Simulation summary

We ran LAK on La-for-Si substitution in the W(110)/a-SiO2/W(110) stack (excess O: 1.8 nm⁻²) (3.0 Å off the electrode's outermost plane at interface 1, site: 4 O, 8.8×10¹³ per cm²) (remark: one site in one model; the defect moves or rebonds away from this site; includes another atom's leaving its site; only its sign was checked against measurements) and found that its shift of the electron barrier (positive if the effective work function rises) is -0.23 eV.